crystal; symmetry; case; functional; shortest interatomic distance from B in the bulk crystal (charge state 0) [Å]; Lowdin charge of B, bulk defect in charge state 0 [e]; relaxation volume in the bulk, charge state 0 [Å3]
GaSb; F-43m; B on Ga's site at the Ga core of the 90° Shockley partial, Burgers vector 1/6⟨112⟩, line along ⟨110⟩, glide plane (111), core structure: glide set, with the double-period reconstruction, one defect per 17.3 Å of line; r2SCAN; 2.37; -0.61; -25.3